First-principles data

- CrFeO₃ (No. 148), nickel on the iron site, 1 of 8 replaced: r²SCAN+rVV10 net spin magnetization integrated over the cell 14 μB, largest on-site spin moment 3.765 μB
- AlO₆Pb₂Ta (No. 123), neutral oxygen-site vacancy (next to 2 Ta), supercell of 30 atoms: MS2 net spin magnetization integrated over the cell 0.041 μB, largest on-site spin moment 0.003 μB
- PtSiTi (No. 216), copper on the platinum site, 1 of 8 replaced: DFT-PBE (remark: doubtful: the moment doesn't fit the electron count, so bands are partly filled on this k-mesh) net spin magnetization integrated over the cell 0.631 μB, largest on-site spin moment 0.070 μB
- In4TeSeS2 (P3m1), As substituting for Se, under -1.5% of biaxial strain in the (0001) plane (on the ordered crystal's own axes), 1 in 4: DFT-r2SCAN (remark: doubtful: the moment doesn't fit the electron count, so bands are partly filled on this k-mesh) net spin magnetization integrated over the cell 0.625 μB, largest on-site spin moment 0.070 μB
- beta-N₄Si₃ (No. 176), carbon on the nitrogen site (site 2 of 2), 1 of 16 replaced: DFT-PBEsol net spin magnetization integrated over the cell 1 μB, largest on-site spin moment 0.343 μB
- Ge₃N₈Si₂Zr (No. 166), neutral nitrogen-site vacancy (next to 1 Si), supercell of 28 atoms: DFT-PBEsol (remark: doubtful) net spin magnetization integrated over the cell 0.233 μB, largest on-site spin moment 0.032 μB
- O₅SbTa (No. 38), tungsten on the antimony site, 1 of 4 replaced: DFT-PBE (remark: doubtful) net spin magnetization integrated over the cell 0.336 μB, largest on-site spin moment 0.091 μB
- GeSb2STe3, neutral Sb-on-S antisite in a sheet, 28-atom cell: revTPSS (remark: doubtful) net spin magnetization integrated over the cell 0.039 μB, largest on-site spin moment 0.003 μB
- AlGaO₃ (No. 155), neutral gallium-site vacancy, supercell of 40 atoms: DFT-PBEsol net spin magnetization integrated over the cell 3 μB, largest on-site spin moment 0.291 μB
- half-Heusler NiSbSc, silver on the nickel site, dopant: Ag, 12.5%: DFT-PBEsol (remark: doubtful) net spin magnetization integrated over the cell 0.220 μB, largest on-site spin moment 0.014 μB
- Ge₂N₄Si (No. 122), bismuth on the germanium site, 1 of 8 replaced: DFT (LDA) (remark: doubtful: the moment doesn't fit the electron count, so bands are partly filled on this k-mesh) net spin magnetization integrated over the cell 0.778 μB, largest on-site spin moment 0.097 μB
- CdMgS₄Zn₂ (No. 160), phosphorus on the sulfur site (next to 1 Mg and 3 Zn), dopant: P, 25%: PBE+D3 (remark: doubtful) net spin magnetization integrated over the cell 0.184 μB, largest on-site spin moment 0.079 μB